Computed values

We ran HSE06 on r2SCAN geometries on boron nitride (F$\bar{4}$3m) (in tension along [100], other stresses relaxed) (remark: the same calculation in r2SCAN missed its lab check; in r2SCAN an instability sets in before the peak) and found that its ideal tensile strength estimated at the r2SCAN peak strain is 200.0 GPa. When C (Fd-3m) (in tension along [110], other stresses relaxed) is calculated with PBEsol (remark: the same calculation in r2SCAN missed its lab check; in r2SCAN an instability sets in before the peak), the ideal tensile strength σ$_{ideal}$ at the first Cauchy stress maximum is 120.9 GPa. We ran RPBE on an ordered alloy formed by replacing 1 out of every 8 Ga atoms with Si in gallium arsenide (F$\bar{4}$3m) (neutral Ga7SiAs8 cell of symmetry F-43m, in tension along [111], other stresses relaxed) (remark: not checked against measurements; earlier instabilities weren't tested) and found that its ideal tensile strength σ$_{ideal}$ at the first Cauchy stress maximum is 8.74 GPa, its engineering strain corresponding to the ideal tensile strength is 15 % and its change in ideal tensile strength relative to the pure host is -8.7 %. We ran r2SCAN on an ordered alloy formed by replacing 1 out of every 32 Si atoms with C in silicon (Fd$\bar{3}$m) (neutral Si31C cell of symmetry I-43m, in tension along [111], other stresses relaxed) (remark: not checked against measurements; earlier instabilities weren't tested; the crystal gives way abruptly) and found that its ideal tensile strength σ$_{ideal}$ at the first Cauchy stress maximum is 19.3 GPa and its engineering strain corresponding to the ideal tensile strength is 12.8 %.